Relaxed structures from a DFT study of these cases:
- an O vacancy with added N near the interface of amorphous La2O3 on amorphous HfO2
- an O vacancy near the interface of amorphous La2O3 on amorphous HfO2

They can include metastable forms and reference structures, such as a clean host or a free molecule. Learned potentials proposed many of the starting structures, and made any amorphous part.

A periodic cell (Hf40La36NO133, net moment 1 μB), relaxed in r2SCAN:
210
Lattice="11 0 0 0 11 0 0 0 24.8596" pbc="T T T"
La 1.988 9.156 0.089
La 1.241 4.697 0.305
O 4.451 6.156 0.295
Hf 9.679 7.111 0.349
O 8.296 2.163 0.36
O 0.604 7.343 0.862
La 7.63 10.55 0.917
O 0.723 10.816 0.875
La 4.373 1.943 1.098
O 0.325 3.026 1.496
La 7.591 4.348 1.467
O 8.891 8.519 1.458
O 5.921 8.564 1.585
O 9.503 5.636 1.74
O 2.904 8.537 2.057
O 6.009 0.594 2.25
O 3.705 3.801 2.361
La 4.043 6.01 2.844
La 0.748 0.788 2.969
O 6.376 5.708 3.047
O 3.241 0.83 3.143
La 4.562 9.781 3.222
La 0.783 7.957 3.314
O 9.474 0.142 3.402
La 7.699 7.696 3.418
O 8.149 3.454 3.541
La 10.59 4.274 3.677
O 1.571 5.868 3.78
La 7.544 1.218 4.02
O 0.945 2.575 4.546
La 3.431 2.783 4.531
O 9.734 7.825 4.478
O 6.61 9.416 4.507
O 1.095 10.007 4.472
O 4.27 4.934 5.037
O 3.878 8.18 4.973
O 5.737 2.234 5.264
La 6.594 4.496 5.297
La 9.866 10.066 5.67
O 7.314 6.659 5.822
O 9.979 4.367 5.869
O 8.468 0.905 6.21
La 2.664 10.507 6.217
La 2.584 6.403 6.306
O 0.66 7.654 6.536
La 5.659 8.23 6.54
La 9.59 6.555 6.646
O 2.791 1.944 6.767
La 0.42 2.637 6.917
O 5.087 10.475 7.117
O 0.566 10.903 7.163
La 6.555 1.236 7.433
O 1.635 4.561 7.646
O 9.129 8.819 7.642
O 6.45 3.591 7.816
O 3.059 8.775 7.82
O 4.317 5.877 7.853
La 3.895 3.523 8.226
La 0.652 8.906 8.512
O 9.525 5.942 8.989
O 5.886 8.102 9.104
O 0.225 2.465 9.348
La 4.365 10.037 9.397
O 4.516 1.442 9.483
La 7.588 4.759 9.515
O 7.311 0.154 9.598
La 8.038 8.878 9.671
La 0.606 5.025 9.909
La 4.017 6.667 9.947
O 1.72 7.108 9.948
O 2.08 10.386 9.99
La 9.568 0.948 10.265
O 2.797 3.956 10.311
O 10.224 9.595 10.408
La 2.005 1.525 10.61
O 8.425 2.983 10.588
O 5.719 4.216 11.011
La 6.109 1.815 11.3
O 3.902 8.619 11.536
La 1.31 8.819 11.722
O 8.007 5.579 11.924
O 10.959 1.441 12.168
O 7.543 9.274 12.169
O 3.749 1.592 12.269
O 4.32 5.947 12.313
O 10.82 7.023 12.295
O 0.948 4.609 12.395
O 8.305 1.076 12.461
La 3.163 3.88 12.729
Hf 6.238 5.139 12.774
La 9.338 3.316 12.919
La 8.712 7.491 13.078
O 1.869 10.6 13.223
Hf 4.223 7.754 13.313
N 6.863 3.184 13.391
O 5.858 0.562 13.63
O 6.222 7.156 13.617
O 2.235 7.476 13.563
Hf 7.713 10.616 13.593
Hf 0.781 6.132 13.792
Hf 0.235 0.546 13.974
Hf 3.623 0.459 13.98
O 9.753 9.978 14.044
O 1.724 1.987 14.382
O 4.298 9.514 14.4
O 5.23 4.538 14.506
O 10.563 4.621 14.673
O 2.312 4.886 14.824
O 10.156 2.047 14.854
O 7.942 5.847 14.889
O 4.197 2.072 15.027
O 10.357 7.313 14.973
Hf 6.254 2.15 15.098
O 7.64 8.946 15.342
O 7.746 0.665 15.518
O 4.425 7.121 15.453
Hf 0.992 3.365 15.612
Hf 6.513 7.067 15.712
Hf 9.755 8.992 16.029
O 2.817 10.904 15.977
O 7.985 3.167 16.105
Hf 4.021 4.765 16.119
O 0.028 10.888 16.106
Hf 9.489 5.564 16.188
Hf 3.949 9.072 16.375
O 5.351 0.33 16.491
Hf 9.33 1.484 16.765
O 2.708 3.319 16.783
O 5.33 3.099 16.917
O 0.395 5.767 16.891
Hf 6.876 10.262 17.047
O 8.752 7.275 17.067
O 5.782 8.496 17.147
Hf 3.749 1.543 17.192
O 10.761 2.959 17.2
O 5.924 5.592 17.192
O 2.259 8.356 17.159
O 8.85 10.403 17.434
Hf 1.469 10.316 17.547
O 3.349 5.984 17.607
O 10.876 8.925 17.737
Hf 7.072 3.698 17.833
O 8.739 4.907 18.002
O 1.863 1.302 18.104
O 7.83 1.778 18.202
O 3.58 10.279 18.229
Hf 1.439 6.584 18.299
Hf 4.839 6.244 18.947
O 10.129 1.053 18.955
O 1.458 4.547 19.03
O 6.295 10.287 18.988
Hf 0.639 2.669 19.118
O 4.616 1.678 19.155
Hf 8.91 6.522 19.192
O 8.509 8.5 19.271
Hf 9.885 10.003 19.316
O 6.863 6.51 19.62
O 0.952 10.284 19.571
O 10.874 6.949 19.672
O 7.057 3.435 19.841
O 4.483 4.55 19.824
Hf 4.509 10.77 19.935
O 2.772 6.637 20.094
O 4.803 7.95 20.058
Hf 6.707 8.599 20.168
Hf 8.456 1.861 20.316
O 9.989 3.26 20.29
O 1.768 2.62 20.831
Hf 5.288 2.835 20.778
Hf 2.463 4.681 20.842
O 8.559 10.789 20.782
O 3.19 9.643 21.159
O 9.081 5.836 21.282
O 10.366 9.107 21.256
O 5.786 9.951 21.413
O 0.67 5.208 21.513
Hf 1.255 9.93 21.478
O 6.746 1.679 21.61
O 4.157 1.046 21.66
Hf 3.642 7.633 21.84
O 7.599 7.932 21.821
Hf 10.837 7.018 21.941
O 3.774 3.501 22.025
Hf 10.134 4.029 22.264
O 6.157 4.228 22.306
O 9.113 2.194 22.402
O 1.566 8.104 22.427
Hf 7.386 5.93 22.511
Hf 8.604 9.569 22.53
O 3.011 5.839 22.606
O 1.109 0.438 22.674
O 5.408 6.675 22.678
Hf 2.513 2.007 22.797
Hf 5.017 10.699 23.128
O 0.674 3.126 23.351
O 8.426 4.383 23.436
O 9.736 8.091 23.386
Hf 7.286 2.556 23.48
Hf 4.541 4.761 23.616
O 10.621 5.739 23.663
O 4.135 8.807 23.652
O 6.722 9.428 23.845
O 9.096 10.739 23.964
O 3.379 0.564 24.126
O 6.078 0.983 24.185
O 3.098 3.379 24.361
O 7.448 6.617 24.459
La 10.503 1.438 24.561
Hf 5.712 7.742 24.655
O 5.873 3.618 24.771

A periodic cell (Hf40La36NO133, charge +1), relaxed in r2SCAN:
210
Lattice="11 0 0 0 11 0 0 0 24.8596" pbc="T T T"
La 1.998 9.149 0.097
La 1.245 4.68 0.317
O 4.445 6.148 0.288
O 8.297 2.153 0.362
Hf 9.69 7.106 0.358
O 0.613 7.338 0.863
La 7.631 10.541 0.921
O 0.731 10.807 0.882
La 4.373 1.938 1.103
O 0.326 3.016 1.502
La 7.605 4.348 1.463
O 8.898 8.513 1.464
O 5.924 8.564 1.581
O 9.519 5.627 1.742
O 2.914 8.522 2.064
O 6.015 0.592 2.251
O 3.673 3.801 2.352
La 4.039 5.997 2.824
La 0.757 0.797 2.968
O 6.374 5.708 3.037
O 3.25 0.832 3.138
La 4.565 9.783 3.225
La 0.784 7.972 3.313
O 9.482 0.144 3.399
La 7.698 7.697 3.419
O 8.167 3.469 3.547
La 10.598 4.277 3.688
O 1.569 5.886 3.807
La 7.558 1.234 4.006
La 3.44 2.776 4.537
O 9.735 7.84 4.481
O 6.595 9.401 4.511
O 1.102 10.019 4.471
O 0.957 2.577 4.56
O 4.266 4.938 5.021
O 3.847 8.235 5.021
O 5.744 2.234 5.252
La 6.592 4.507 5.288
La 9.878 10.085 5.664
O 7.323 6.661 5.832
O 10.014 4.383 5.889
O 8.467 0.911 6.201
La 2.673 10.483 6.221
La 2.575 6.401 6.274
O 0.679 7.696 6.532
La 5.657 8.234 6.547
La 9.608 6.582 6.628
O 2.814 1.964 6.794
La 0.439 2.64 6.925
O 5.081 10.486 7.134
O 0.58 10.918 7.165
La 6.555 1.246 7.409
O 9.136 8.844 7.645
O 1.656 4.577 7.685
O 6.478 3.602 7.776
O 4.338 5.908 7.816
O 3.076 8.773 7.882
La 3.909 3.55 8.239
La 0.654 8.929 8.516
O 9.559 5.99 8.982
O 5.891 8.133 9.118
O 0.153 2.478 9.359
La 7.637 4.765 9.435
La 4.375 10.083 9.414
O 4.562 1.492 9.514
O 7.297 0.2 9.63
La 8.045 8.897 9.654
La 0.609 5.05 9.905
La 4.004 6.732 9.881
O 1.703 7.133 9.966
O 2.081 10.417 9.998
La 9.508 0.98 10.296
O 2.776 3.903 10.335
O 10.221 9.643 10.428
La 1.943 1.543 10.613
O 8.379 3.021 10.67
O 5.734 4.346 10.855
La 6.045 1.894 11.304
O 3.889 8.665 11.535
La 1.293 8.848 11.718
O 8.02 5.63 11.882
O 7.571 9.328 12.148
O 10.899 1.494 12.205
O 3.704 1.572 12.278
O 4.267 5.979 12.278
O 10.821 7.03 12.299
O 0.931 4.602 12.404
O 8.203 1.225 12.588
Hf 6.205 5.281 12.605
La 3.159 3.863 12.727
La 9.354 3.345 12.943
La 8.73 7.54 13.068
O 1.832 10.618 13.241
Hf 4.195 7.784 13.29
N 6.163 3.438 13.585
O 6.213 7.202 13.569
O 2.22 7.511 13.572
Hf 7.691 10.64 13.599
O 5.821 0.562 13.666
Hf 0.792 6.139 13.783
Hf 3.589 0.457 13.995
Hf 0.21 0.574 14
O 9.731 10.005 14.04
O 1.693 2.006 14.421
O 5.345 4.477 14.4
O 4.281 9.501 14.428
O 10.556 4.642 14.664
O 2.345 4.886 14.809
O 10.121 2.074 14.87
O 7.951 5.865 14.87
O 10.371 7.34 14.979
O 4.145 2.065 15.073
Hf 6.211 2.038 15.215
O 7.623 8.936 15.327
O 4.428 7.021 15.405
O 7.75 0.605 15.538
Hf 0.972 3.402 15.648
Hf 6.51 7.069 15.678
Hf 9.742 9.017 16.035
O 2.811 10.877 15.995
O 7.904 3.109 16.053
Hf 4.016 4.759 16.124
O 0.001 10.907 16.121
Hf 9.512 5.645 16.17
Hf 3.896 9.02 16.383
O 5.383 0.401 16.529
Hf 9.326 1.466 16.779
O 2.696 3.349 16.813
O 5.307 3.115 16.924
O 0.437 5.703 16.856
O 8.757 7.312 17.065
O 5.74 8.477 17.113
Hf 6.859 10.228 17.05
Hf 3.713 1.548 17.213
O 10.752 2.936 17.217
O 5.926 5.585 17.162
O 2.223 8.308 17.161
O 8.82 10.384 17.459
O 3.355 5.941 17.591
Hf 1.454 10.305 17.564
O 10.861 8.94 17.735
Hf 7.079 3.712 17.819
O 8.741 4.917 17.95
O 1.847 1.289 18.107
O 7.84 1.796 18.196
O 3.574 10.238 18.221
Hf 1.433 6.533 18.312
Hf 4.839 6.226 18.95
O 10.118 1.034 18.969
O 1.449 4.525 19.035
O 6.284 10.253 18.983
Hf 0.619 2.652 19.14
O 4.598 1.658 19.155
Hf 8.902 6.496 19.208
O 8.511 8.469 19.292
Hf 9.875 9.984 19.336
O 6.853 6.489 19.599
O 10.87 6.925 19.646
O 0.947 10.274 19.58
O 7.045 3.432 19.823
O 4.478 4.533 19.82
Hf 4.499 10.746 19.937
O 2.775 6.613 20.072
O 4.802 7.927 20.062
Hf 6.704 8.578 20.18
Hf 8.448 1.851 20.322
O 9.974 3.26 20.288
O 1.759 2.606 20.838
Hf 5.286 2.822 20.774
Hf 2.462 4.664 20.849
O 8.546 10.772 20.787
O 3.182 9.621 21.147
O 9.076 5.825 21.28
O 10.365 9.088 21.259
O 5.778 9.938 21.409
O 0.666 5.197 21.507
Hf 1.252 9.913 21.488
O 6.743 1.669 21.603
O 4.152 1.026 21.657
Hf 3.644 7.619 21.846
O 7.592 7.911 21.827
O 3.775 3.482 22.023
Hf 10.836 7.004 21.954
Hf 10.137 4.015 22.272
O 6.161 4.212 22.305
O 9.109 2.183 22.397
O 1.567 8.086 22.429
Hf 7.387 5.915 22.526
Hf 8.595 9.554 22.541
O 3.012 5.823 22.594
O 1.112 0.422 22.682
O 5.408 6.658 22.681
Hf 2.514 1.991 22.804
Hf 5.019 10.691 23.129
O 0.673 3.112 23.355
O 8.432 4.37 23.444
O 9.729 8.075 23.389
Hf 7.286 2.544 23.484
Hf 4.543 4.747 23.617
O 4.137 8.794 23.643
O 10.625 5.73 23.661
O 6.725 9.418 23.84
O 9.098 10.727 23.965
O 3.384 0.551 24.13
O 6.082 0.974 24.182
O 3.1 3.366 24.358
O 7.446 6.604 24.47
La 10.505 1.422 24.569
Hf 5.713 7.732 24.658
O 5.876 3.613 24.773

A periodic cell (Hf40La36NO133, charge +2, net moment 1 μB), relaxed in r2SCAN:
210
Lattice="11 0 0 0 11 0 0 0 24.8596" pbc="T T T"
La 1.938 9.226 0.056
O 8.243 2.214 0.326
O 4.42 6.184 0.293
Hf 9.603 7.143 0.297
La 1.113 4.806 0.448
O 0.51 7.468 0.798
La 7.613 10.597 0.917
O 0.668 10.859 0.865
La 4.431 1.954 1.108
La 7.494 4.394 1.401
O 8.819 8.549 1.416
O 0.265 2.974 1.531
O 9.5 5.591 1.607
O 5.88 8.614 1.561
O 2.858 8.583 2.022
O 6.03 0.601 2.311
O 4.346 3.714 2.528
La 4.013 6.03 2.768
O 1.531 5.599 2.916
La 0.75 0.759 2.964
O 6.394 5.845 2.992
O 3.239 0.844 3.16
La 0.812 7.858 3.233
La 4.542 9.784 3.196
O 9.406 0.193 3.386
La 7.72 7.776 3.383
O 8.055 3.481 3.487
La 10.522 4.177 3.593
La 7.525 1.238 4.091
O 9.787 7.739 4.399
O 1.063 9.928 4.414
O 0.987 2.573 4.505
La 3.447 2.775 4.548
O 6.659 9.487 4.543
O 3.905 8.153 4.904
La 6.5 4.612 5.027
O 4.12 5.055 4.992
O 5.775 2.417 5.582
La 9.865 10.002 5.629
O 7.331 6.637 5.737
O 10.033 4.287 5.843
O 8.575 0.904 6.238
La 2.643 10.391 6.167
La 2.734 6.367 6.506
O 0.711 7.467 6.476
La 5.737 8.251 6.466
La 9.595 6.453 6.59
O 2.775 1.788 6.669
La 0.448 2.525 6.87
O 5.079 10.416 7.099
O 0.577 10.713 7.122
La 6.651 1.104 7.479
O 9.11 8.744 7.587
O 1.715 4.421 7.674
O 3.102 8.528 7.752
O 4.476 5.565 7.969
La 3.892 3.288 8.241
La 0.625 8.735 8.48
O 9.594 6.014 8.941
O 6.49 2.963 8.956
O 5.929 8.024 9.027
O 0.475 2.202 9.293
La 4.334 9.821 9.327
O 7.431 0.04 9.546
O 4.268 1.177 9.531
La 8.081 8.713 9.63
La 7.794 4.747 9.823
La 0.586 4.864 9.871
O 2.062 10.186 9.941
La 4.039 6.49 9.99
O 1.761 7.007 9.97
La 9.656 0.87 10.246
O 3.086 4.012 10.382
O 10.225 9.546 10.37
La 2.113 1.313 10.679
O 9.505 3.588 10.654
La 6.058 1.653 11.081
O 3.951 8.542 11.527
O 7.714 6.207 11.704
La 1.34 8.789 11.703
O 6.323 3.824 11.793
O 0.064 1.134 12.227
O 8.291 1.446 12.166
O 3.835 1.588 12.332
O 10.797 7.066 12.338
O 7.716 9.751 12.338
O 1.062 4.628 12.407
O 4.623 5.893 12.389
La 3.321 3.882 12.775
La 9.951 3.196 12.882
Hf 6.537 5.312 13.082
La 8.724 7.872 13.068
O 2.062 10.655 13.201
Hf 4.272 7.735 13.304
O 2.276 7.47 13.541
Hf 8.053 0.176 13.644
O 5.999 0.816 13.656
O 6.262 7.391 13.746
Hf 0.792 6.158 13.765
Hf 3.834 0.369 13.982
O 9.887 9.918 14.143
Hf 0.451 0.47 14.162
N 7.741 3.427 14.373
O 4.416 9.459 14.422
O 5.317 4.313 14.543
O 9.643 1.487 14.607
O 1.234 2.29 14.57
O 10.623 4.634 14.701
O 7.92 6.003 14.749
O 2.431 5.023 14.862
O 4.008 2.057 15.03
O 10.354 7.307 15.031
Hf 6.066 2.293 15.136
O 4.459 7.071 15.486
O 7.647 9.076 15.468
O 7.548 0.877 15.733
O 8.047 3.619 15.709
Hf 6.579 7.245 15.786
Hf 1.128 3.719 15.939
O 2.673 10.858 15.885
Hf 4.111 4.94 16.117
Hf 9.441 5.589 16.087
Hf 9.712 8.967 16.084
O 10.989 10.959 16.235
O 5.145 0.218 16.401
Hf 3.913 9.107 16.387
Hf 9.402 1.365 16.712
O 2.884 3.464 16.895
O 0.398 5.679 16.881
O 5.422 3.013 16.959
O 8.639 7.266 17.018
Hf 6.809 10.347 17.034
O 10.688 2.913 17.13
Hf 3.691 1.554 17.215
O 5.924 5.613 17.198
O 2.226 8.367 17.184
O 5.725 8.552 17.209
O 8.804 10.449 17.475
O 3.327 6.052 17.631
Hf 1.447 10.313 17.594
O 10.841 8.92 17.768
Hf 7.058 3.783 17.938
O 8.74 4.916 17.934
O 1.804 1.37 18.042
O 7.98 2.021 18.08
O 3.516 10.342 18.217
Hf 1.408 6.61 18.314
O 1.401 4.539 19.003
Hf 4.788 6.27 18.987
O 6.255 10.387 18.977
O 10.095 1.061 19.067
O 4.551 1.707 19.152
Hf 0.558 2.67 19.168
Hf 8.871 6.519 19.194
O 8.475 8.494 19.241
Hf 9.845 10.01 19.354
O 6.819 6.51 19.601
O 10.829 6.96 19.638
O 0.925 10.326 19.583
O 4.412 4.562 19.836
O 6.976 3.47 19.85
Hf 4.455 10.81 19.953
O 2.711 6.66 20.074
O 4.761 7.984 20.063
Hf 6.665 8.649 20.129
Hf 8.432 1.884 20.337
O 9.914 3.337 20.268
O 1.687 2.632 20.838
Hf 5.195 2.855 20.813
Hf 2.399 4.699 20.84
O 8.47 10.788 20.762
O 10.326 9.141 21.247
O 3.141 9.678 21.154
O 9.027 5.883 21.251
O 5.742 9.991 21.394
O 0.61 5.239 21.481
Hf 1.211 9.97 21.498
O 6.692 1.705 21.589
O 4.109 1.082 21.656
Hf 3.596 7.668 21.848
O 7.517 7.961 21.777
Hf 10.787 7.053 21.936
O 3.679 3.514 22.057
O 9.073 2.212 22.348
Hf 10.103 4.063 22.266
O 6.07 4.266 22.26
O 1.515 8.14 22.427
Hf 7.313 5.957 22.468
Hf 8.513 9.599 22.53
O 2.96 5.871 22.572
O 1.066 0.463 22.706
O 5.346 6.713 22.672
Hf 2.433 2.056 22.87
Hf 4.971 10.734 23.117
O 9.64 8.107 23.339
O 0.623 3.155 23.356
O 8.365 4.406 23.378
Hf 7.239 2.58 23.452
Hf 4.461 4.791 23.623
O 10.569 5.782 23.632
O 4.095 8.844 23.635
O 6.688 9.456 23.821
O 9.051 10.777 23.939
O 3.342 0.605 24.118
O 6.048 0.996 24.186
O 7.391 6.634 24.424
O 3.038 3.455 24.452
La 10.453 1.478 24.576
Hf 5.678 7.782 24.634
O 5.838 3.635 24.691

A periodic cell (Hf40La36NO133, charge +1, net moment 2 μB), relaxed in r2SCAN:
210
Lattice="11 0 0 0 11 0 0 0 24.8596" pbc="T T T"
La 1.954 9.245 0.04
O 8.252 2.213 0.347
O 4.427 6.195 0.291
Hf 9.621 7.156 0.291
La 1.133 4.809 0.432
O 0.529 7.483 0.79
La 7.614 10.601 0.911
O 0.688 10.87 0.873
La 4.434 1.962 1.106
La 7.526 4.406 1.388
O 8.838 8.555 1.423
O 0.279 2.99 1.532
O 9.521 5.61 1.613
O 5.892 8.62 1.56
O 2.868 8.604 2.022
O 6.037 0.608 2.32
O 4.286 3.728 2.519
La 4.019 6.032 2.767
O 1.536 5.632 2.94
La 0.766 0.77 2.971
O 6.404 5.84 2.991
O 3.251 0.848 3.174
La 0.812 7.883 3.214
La 4.552 9.793 3.201
O 9.434 0.193 3.396
La 7.728 7.781 3.382
O 8.075 3.489 3.478
La 10.543 4.197 3.591
La 7.55 1.246 4.082
O 9.793 7.747 4.4
O 1.075 9.939 4.423
O 1 2.588 4.51
La 3.464 2.779 4.56
O 6.675 9.489 4.552
O 3.915 8.18 4.928
La 6.525 4.612 5.026
O 4.147 5.064 4.998
O 5.797 2.407 5.541
La 9.877 10.007 5.643
O 7.338 6.639 5.747
O 10.026 4.296 5.838
O 8.593 0.915 6.238
La 2.65 10.384 6.184
La 2.743 6.375 6.514
O 0.725 7.488 6.483
La 5.75 8.26 6.482
La 9.612 6.47 6.587
O 2.784 1.795 6.681
La 0.452 2.537 6.871
O 5.068 10.418 7.109
O 0.584 10.716 7.136
La 6.654 1.1 7.47
O 9.104 8.751 7.596
O 1.709 4.432 7.659
O 3.11 8.523 7.781
O 4.467 5.565 7.994
La 3.872 3.296 8.272
La 0.631 8.738 8.505
O 6.512 2.964 8.886
O 9.607 6.016 8.926
O 5.926 8.034 9.041
O 0.47 2.211 9.292
La 4.339 9.836 9.354
O 7.413 0.043 9.545
O 4.277 1.191 9.556
La 8.078 8.731 9.662
La 7.785 4.761 9.75
La 0.582 4.864 9.894
La 4.032 6.513 10.01
O 1.752 7.011 9.989
O 2.067 10.191 9.959
La 9.654 0.894 10.231
O 2.985 3.988 10.38
O 10.232 9.568 10.363
O 9.458 3.584 10.647
La 2.1 1.316 10.716
La 6.039 1.707 11.094
O 6.001 3.976 11.544
O 7.694 6.223 11.638
O 3.932 8.562 11.556
La 1.33 8.807 11.741
O 8.275 1.415 12.137
O 0.058 1.157 12.222
O 3.839 1.61 12.344
O 7.746 9.708 12.322
O 1.027 4.639 12.432
O 4.519 5.935 12.397
O 10.799 7.066 12.356
La 3.29 3.899 12.774
La 9.95 3.205 12.892
Hf 6.474 5.336 12.974
La 8.724 7.823 13.091
O 2.061 10.69 13.211
Hf 4.243 7.748 13.343
N 7.404 3.34 13.525
Hf 8.056 0.138 13.634
O 6.011 0.8 13.64
O 2.243 7.503 13.594
O 6.26 7.353 13.73
Hf 0.767 6.172 13.824
Hf 3.867 0.389 14.002
O 9.896 9.892 14.149
Hf 0.446 0.487 14.196
O 4.416 9.467 14.439
O 5.338 4.369 14.521
O 9.603 1.481 14.564
O 1.245 2.301 14.58
O 10.609 4.6 14.726
O 7.884 5.866 14.758
O 2.429 5.026 14.875
O 4.113 2.059 15.047
O 10.314 7.264 15.028
Hf 6.204 2.383 15.062
O 4.471 7.067 15.494
O 7.649 9.025 15.464
O 7.506 0.824 15.696
Hf 6.589 7.189 15.787
O 2.677 10.889 15.883
Hf 1.137 3.722 15.966
O 8.081 3.39 16.09
Hf 4.134 4.916 16.127
Hf 9.361 5.429 16.135
Hf 9.704 8.937 16.079
O 10.98 0.018 16.234
O 5.119 0.109 16.444
Hf 3.939 9.119 16.413
Hf 9.296 1.471 16.71
O 5.429 3.026 16.916
O 2.902 3.454 16.891
O 0.378 5.672 16.88
O 8.617 7.183 17.006
Hf 6.819 10.316 17.051
Hf 3.733 1.551 17.199
O 10.69 2.936 17.154
O 5.938 5.595 17.218
O 2.228 8.381 17.181
O 5.747 8.505 17.228
O 8.818 10.457 17.438
O 3.334 6.042 17.629
Hf 1.438 10.34 17.569
O 10.839 8.919 17.751
Hf 7.101 3.713 17.886
O 1.83 1.387 18.042
O 8.773 4.904 18.066
O 7.864 1.842 18.198
O 3.494 10.342 18.238
Hf 1.406 6.609 18.296
O 1.41 4.531 19.002
Hf 4.811 6.263 18.978
O 6.237 10.362 18.988
O 10.09 1.078 19.062
O 4.581 1.711 19.147
Hf 0.567 2.656 19.171
Hf 8.871 6.533 19.21
O 8.453 8.518 19.198
Hf 9.831 10.031 19.321
O 10.842 6.964 19.644
O 0.909 10.346 19.565
O 6.824 6.518 19.651
O 4.427 4.566 19.841
O 7.02 3.446 19.878
Hf 4.453 10.812 19.95
O 2.708 6.658 20.073
O 4.76 7.977 20.057
Hf 6.665 8.646 20.136
Hf 8.424 1.881 20.341
O 9.934 3.311 20.306
O 1.707 2.628 20.843
Hf 5.232 2.859 20.801
Hf 2.414 4.697 20.831
O 8.471 10.781 20.767
O 3.13 9.673 21.136
O 10.326 9.135 21.226
O 9.046 5.881 21.27
O 5.726 9.974 21.401
O 0.625 5.231 21.49
Hf 1.204 9.973 21.474
O 6.688 1.684 21.631
O 4.109 1.08 21.656
Hf 3.6 7.675 21.832
O 7.548 7.971 21.782
Hf 10.807 7.048 21.926
O 3.701 3.516 22.053
Hf 10.105 4.061 22.275
O 6.086 4.269 22.273
O 9.076 2.215 22.397
O 1.523 8.147 22.421
Hf 7.325 5.962 22.464
Hf 8.542 9.602 22.525
O 2.974 5.876 22.571
O 1.079 0.456 22.703
O 5.359 6.725 22.671
Hf 2.447 2.058 22.856
Hf 4.988 10.749 23.117
O 9.676 8.116 23.338
O 0.635 3.154 23.362
O 8.37 4.418 23.401
Hf 7.248 2.586 23.462
Hf 4.472 4.796 23.616
O 10.588 5.783 23.642
O 4.106 8.859 23.631
O 6.701 9.466 23.82
O 9.073 10.767 23.953
O 3.353 0.612 24.123
O 6.056 1.002 24.212
O 3.049 3.46 24.445
O 7.405 6.652 24.422
La 10.46 1.482 24.577
Hf 5.684 7.791 24.626
O 5.844 3.646 24.71
